DFT results

We ran HSE06 ΔSCF on r²SCAN geometries on an O atom (neighbours Ga at 1.86 Å (which has 4 O), Zn at 1.99 Å (4 O), In at 2.17 Å (4 O), Zn at 2.21 Å (5 O); 3.74 Å from the defect) at an O vacancy (charge 0; the missing O was bonded to 2 In and 2 Zn; nearest metals Zn at 1.7 Å, In at 1.8 Å, In at 2.5 Å, Zn at 2.6 Å and Zn at 3.5 Å) in amorphous oxide with a metal composition of In:Ga:Zn = 1:1:2 (remark: not checked against measurements; a learned potential made the glass) and found that its O 1s BE shift vs. mean O BE of the defect-free film is -0.34 eV.

We ran r2SCAN meta-GGA on cleavage fracture on a (111) plane decorated with Sc_Cu substitutional defects in Cu (Fm-3m) (1 Sc per 4 primitive in-plane unit cells (planar density 4.52 × 10¹⁴ cm⁻²), electrically neutral cell, fracture plane between layers 2.06 Å apart, Sc inside the crystal before fracture) and found that its q_Bader(Sc) is 1.46 e, its minimum Sc-Cu distance is 2.527 Å and its out-of-plane expansion at the sheet is 0.23 Å.

When antipolar orthorhombic (Pbca) Hf0.5Zr0.5O2 with Ca on 3.12% of the cation sites and compensating vacancies on 1.56% of the O sites (clamped to the polar phase's (111) plane at +3% biaxial strain, in its own lowest orientation, one quasi-random Zr16Hf15CaO63 cell) is calculated with r²SCAN+rVV10, the CN_eff(O) is 3.4 and the mean bond length around O is 2.156 Å.

We ran HSE06-D3(BJ)//r²SCAN+rVV10 with a CCSD(T) cluster correction on the reaction NH3(g) → NH2* + H* (dissociative adsorption) at the two atoms of one dimer (bare Si and bare Si) on Si(001)-(2×1):H surface, apart from the reacting sites (lateral cell area of 2.36 nm²) (remark: not checked against measurements) and found that its pre-reaction adsorption energy, negative when bound is -1.35 eV and its product energy referenced to the separated reactants is -2.39 eV.

We ran r²SCAN+rVV10 on a 5-layer stack of BN in Ab Bc Ab Ca Ab stacking (sites lettered from the bottom, anions in capitals) (remark: not checked against measurements) and found that its site-averaged electrostatic potential difference φ_2 − φ_1 (layers indexed bottom to top) is 139.0 mV, its interlayer electron transfer from layer 1 up to layer 2 is -3.29 ×10¹² cm⁻², its site-averaged electrostatic potential difference φ_3 − φ_2 (layers indexed bottom to top) is -118.4 mV, its interlayer electron transfer from layer 2 up to layer 3 is 3.22 ×10¹² cm⁻², its site-averaged electrostatic potential difference φ_4 − φ_3 (layers indexed bottom to top) is -122.6 mV and its interlayer electron transfer from layer 3 up to layer 4 is 3.26 ×10¹² cm⁻².

We ran HSE06 hybrid DFT on bromine on the germanium site in GeSi3 (P-4m2) (ordered alloy) (remark: a charge may not be stable; this method missed its lab check) and found that its (2+/+) thermodynamic transition level above the valence band edge is 0.24 eV, its (2+/+) thermodynamic transition level below the conduction band edge is 0.68 eV, its (+/0) thermodynamic transition level above the valence band edge is 0.74 eV and its (+/0) thermodynamic transition level below the conduction band edge is 0.18 eV.

When gaseous HO2⁺ (triplet, cation of: hydroperoxyl radical) is calculated with ωB97X-D3(BJ), the oxygen–hydrogen bond length is 1.017 Å, the separation between the oxygen atoms is 1.217 Å and the H-O-O angle is 114 degrees.

We ran PBEsol ΔSCF on r²SCAN+rVV10 geometries on a surface Al atom (bonded to 4 N; 0.8 Å below the surface's top heavy atom; one of 6 alike) of bare AlN(10-10) (remark: its lab check passed, but had no case like this) and found that its Al 2p3/2 core-level shift with respect to the substrate line is -0.36 eV.

We ran PBE0-D3(BJ)/SMD//B3LYP-D4 with no outer waters on the aqueous conversion of [Al(C6H4NO2)(H2O)4]²⁺ (octahedral, singlet, ligand bound by 1 carboxyl O and 1 ring N) to [Al(C6H5NO2)(OH)(H2O)4]²⁺ (octahedral, singlet, ligand bound by 1 carboxyl O, protonated at ring N) (balanced by liquid water; ligand, in any protonation state: picolinate) (remark: not checked against measurements) and found that its standard free energy change ΔG° at 25 °C is 21.8 kJ mol⁻¹.

When gaseous Al(CH3CH(CH2)CH3)2(hfac) (10 Pa in 100 Pa of N2, hfac: hexafluoroacetylacetonate) is calculated with unimolecular rate theory on ωB97M(2)//PBE0-D3(BJ) (remark: the same calculation in ωB97M-V missed its lab check on main-group rates; faster routes may be missing), the log10 of an upper bound on the summed rates of all one-step unimolecular decomposition channels in s⁻¹ at 100 °C is -13.4, the log10 of an upper bound on the summed rates of all one-step unimolecular decomposition channels in s⁻¹ at 200 °C is -6.2, the log10 of an upper bound on the summed rates of all one-step unimolecular decomposition channels in s⁻¹ at 300 °C is -1.4, the log10 of an upper bound on the summed rates of all one-step unimolecular decomposition channels in s⁻¹ at 400 °C is 1.9 and the lower bound on decomposition temperature T_dec, defined by a total one-step unimolecular rate of 0.01 s⁻¹ is 285 °C.

We ran r²SCAN + Boltzmann transport with electron-phonon scattering on CrB-type YGe (lattice parameters ordered b > a > c) (remark: this method missed its lab check) and found that its phonon-limited electrical resistivity along a at 295 K is 92.3 μΩ cm, its phonon-limited electrical resistivity along b at 295 K is 41.8 μΩ cm, its phonon-limited electrical resistivity along c at 295 K is 14.2 μΩ cm, its phonon-limited electrical resistivity at 295 K from the direction-averaged conductivity is 28.6 μΩ cm and its EMFP at 295 K (ρλ product / phonon-limited resistivity) is 7.25 nm.

We ran scalar-relativistic r²SCAN on the isolated neutral Hf–Au diatomic system (lowest electronic state found, positive when Au carries the partial positive charge) and found that its electric dipole moment μ(r = 0.45 Å) is -1.44 D, its electric dipole moment μ(r = 0.5 Å) is -1.25 D, its electric dipole moment μ(r = 0.6 Å) is -4.03 D, its electric dipole moment μ(r = 0.7 Å) is -5.47 D, its electric dipole moment μ(r = 0.8 Å) is -1.93 D and its electric dipole moment μ(r = 0.9 Å) is -1.47 D.